Task: estimate the hybrid DFT (HSE06) result for an Au-for-Zn substitution (AuZn) in zinc oxide (q = -1, with off-site relaxation of the gold atom).
Answer: distance r(Au–O) to the 3rd–4th nearest O (counting atoms neighbouring Au or its initial position) 2.61 Å and k_stretch(Au–O) for the 3rd–4th closest O to Au among those adjacent to it or to its initial site 0.9 eV/Å²